* TiSn3O8 [P2]: G0W0 with the Bethe-Salpeter equation (from r2SCAN) theoretical G0W0+BSE optical gap 4.15 eV, lowest direct exciton energy (G0W0+BSE) 4.21 eV, theoretical excitonic binding energy entering the optical bandgap 0.46 eV
* Ac2MgHfS6 [P2_1/c]: G0W0 with the Wannier-Mott model (from r2SCAN) (remark: estimated for the indirect exciton, with the direct one at 3.50 eV, and with the binding by the Wannier-Mott model) theoretical G0W0+BSE optical gap 3.33 eV
* AgBe6Au11O24 [C2/m]: G0W0 with the Bethe-Salpeter equation (from r2SCAN) theoretical G0W0+BSE optical gap 1.94 eV, theoretical excitonic binding energy entering the optical bandgap 0.59 eV
* PbMg31Zn8O40 [I4/m]: G0W0 with the Bethe-Salpeter equation (from r2SCAN) (remark: estimated for the indirect exciton, with the direct one at 3.92 eV) theoretical G0W0+BSE optical gap 3.74 eV
* KTmZrSe4 [Pnma]: G0W0 with the Wannier-Mott model (from r2SCAN) (remark: with the binding by the Wannier-Mott model; 4f levels left out) theoretical G0W0+BSE optical gap 1.85 eV, lowest direct exciton energy (G0W0+BSE) 1.85 eV
* TlBa2LaHf4O12 [Pm]: G0W0 with the Bethe-Salpeter equation (from r2SCAN) (remark: estimated for the indirect exciton, with the direct one at 4.86 eV) theoretical G0W0+BSE optical gap 4.68 eV
* DyICl2 [C2/m]: G0W0 with the Bethe-Salpeter equation (from r2SCAN) (remark: estimated for the indirect exciton, with the direct one at 4.85 eV; 4f levels left out) theoretical G0W0+BSE optical gap 4.66 eV
* LiMgCdGaO4 [Pc]: G0W0 with the Bethe-Salpeter equation (from r2SCAN) theoretical G0W0+BSE optical gap 4.22 eV, lowest direct exciton energy (G0W0+BSE) 4.24 eV, theoretical excitonic binding energy entering the optical bandgap 0.35 eV